Crystal & Space group & Case & experiment & Theory & Result \\
\hline
Hf$_{2}$S$_{3}$ & C2/m & - & - & DFT-r2SCAN & density 7.61 g/cm³; cohesive energy 6.08 eV/atom; states at Fermi level 0.40 per eV per atom \\
FeTiO3 & P-1 & - & FeTiO3 (ilmenite, R-3): density 4.7 g/cm³ & r2SCAN+U & density 4.74 g/cm³; energy above competing phases -15 meV/atom \\
LiVMoO4 & Imma & no spin & - & DFT-r2SCAN & energy of formation -2.2 eV per atom \\
BaSc$_{2}$OF$_{6}$ & Pm & - & - & DFT-r2SCAN & bulk modulus 97 GPa \\